Calculated properties

compound  space group  method  result
VNi15Ge4  P4/mmm  r²SCAN  atomic volume 11.0 Å³/atom
tetragonal La2Zn3GaAl4  P-4m2  r²SCAN  Bader volume averaged over La sites 23.2 Å3; Bader volume averaged over Zn sites 23.5 Å3; Bader volume averaged over Ga sites 24.6 Å3; Bader volume averaged over Al sites 14.5 Å3